First-principles data

CaAgZn10 (space group Pmmm, No. 47) by r2SCAN → R at λ = 450 nm 69 %, R at λ = 550 nm 69 %, R at λ = 633 nm 67 %, R at λ = 650 nm 67 %
Ag7Ge (space group Fm-3m, No. 225) by r2SCAN → atomic volume 17.3 Å3/atom
Mg4Ag (space group R-3m, No. 166) by r2SCAN → real part of the relative permittivity at 633 nm -27, imaginary part of the dielectric constant at a wavelength of 633 nm 8.0
Cs2PaI4Br2 (space group C2/m, No. 12) by r2SCAN+rVV10 → energy above the hull (EAH) 9 meV/atom, cohesive energy 3.56 eV atom⁻¹, ρ 4.97 g/cc, formation energy with SOC -1.644 eV atom⁻¹
CaHf2TeO8 (space group Cmmm) by r2SCAN → V_zz at the Ca nucleus 5.56 ×10²¹ V/m², Ca quadrupolar asymmetry parameter η_Q 0.40, Ca NQCC (absolute value) 5.48 MHz, highest-frequency Ca NQR line 1.16 MHz, V_zz at the Hf nucleus 17.6 ×10²¹ V/m², Hf quadrupolar asymmetry parameter η_Q 0.28
Pt4Cu3Ga (space group I4/mmm, No. 139) by r2SCAN → ΔE_f -0.36 eV atom⁻¹
Y3PtAu2In3 (space group P-62m) by r2SCAN → ΔE_f -0.96 eV atom⁻¹
Co(SO4)2 (space group P1, No. 1) by r2SCAN+U → T_CW -122 K